Calculated properties

full-Heusler Fe2ZrSi / r2SCAN / B/G ratio: 1.73 / longitudinal acoustic velocity: 7.18 km/s / transverse sound velocity: 4.10 km/s / average sound speed v_avg: 4.56 km/s / Θ_D: 580 K / minimum lattice thermal conductivity: 1.6 W/mK
Sr2IrIn3 (P63/mmc, No. 194) / r2SCAN (remark: metallic, and in good metals electrons carry most of the heat) / B/G ratio: 1.62 / longitudinal acoustic velocity: 3.78 km/s / transverse sound velocity: 2.20 km/s / average sound speed v_avg: 2.44 km/s / Θ_D: 248 K / minimum lattice thermal conductivity: 0.53 W/mK
Ti2Nb5Mo4 (C2/m) / r2SCAN (remark: metallic, and in good metals electrons carry most of the heat) / B/G ratio: 5.34 / longitudinal acoustic velocity: 5.21 km/s / transverse sound velocity: 2.02 km/s / average sound speed v_avg: 2.29 km/s / Θ_D: 266 K / minimum lattice thermal conductivity: 0.78 W/mK
Y3Rh2Cu (P-3m1, No. 164) / r2SCAN (remark: metallic, and in good metals electrons carry most of the heat) / B/G ratio: 2.54 / longitudinal acoustic velocity: 4.58 km/s / transverse sound velocity: 2.33 km/s / average sound speed v_avg: 2.61 km/s / Θ_D: 285 K / minimum lattice thermal conductivity: 0.69 W/mK
Mg3WN3 (Cmcm, No. 63) / r2SCAN / B/G ratio: 1.53 / longitudinal acoustic velocity: 6.66 km/s / transverse sound velocity: 3.94 km/s / average sound speed v_avg: 4.36 km/s / Θ_D: 575 K / minimum lattice thermal conductivity: 1.6 W/mK
TiNbV (P4/nmm) / r2SCAN (remark: metallic, and in good metals electrons carry most of the heat) / B/G ratio: 3.62 / longitudinal acoustic velocity: 5.23 km/s / transverse sound velocity: 2.35 km/s / average sound speed v_avg: 2.65 km/s / Θ_D: 309 K / minimum lattice thermal conductivity: 0.85 W/mK
Y2CoAuC (P4/mmm, No. 123) / r2SCAN (remark: metallic, and in good metals electrons carry most of the heat) / B/G ratio: 1.99 / longitudinal acoustic velocity: 4.86 km/s / transverse sound velocity: 2.67 km/s / average sound speed v_avg: 2.97 km/s / Θ_D: 337 K / minimum lattice thermal conductivity: 0.82 W/mK
La3BiCu2O8 (P4mm, No. 99) / r2SCAN / B/G ratio: 2.38 / longitudinal acoustic velocity: 5.38 km/s / transverse sound velocity: 2.79 km/s / average sound speed v_avg: 3.12 km/s / Θ_D: 384 K / minimum lattice thermal conductivity: 1.0 W/mK